Calculated properties

RPBE-D3//r²SCAN+rVV10 predicts that tBuCOOH adsorbed on dried amorphous SiO2, with strained, exposed Si and 1.4 free OH per nm² (coverage 0.69 per nm², reacted: split into C5H9O2 (on Si) and H (on O), 1 O-H bond opened) (remark: the same calculation in r2SCAN+rVV10 missed its lab check; one small patch, and a learned potential made the glass; the surface is metastable, as it has a lower form; other products may be lower) has an energy of reactive adsorption from the gas phase, negative for exothermic adsorption of -2.66 eV.
RPBE-D3//r²SCAN+rVV10 predicts that HCOOH adsorbed on H-terminated Si(100)-(2×1) with one H per dimer atom (coverage 0.85 per nm², reacted: CH3O2 (with H from the surface, on Si)) (remark: not checked against measurements; other products may be lower) has an energy of reactive adsorption from the gas phase, negative for exothermic adsorption of -0.81 eV.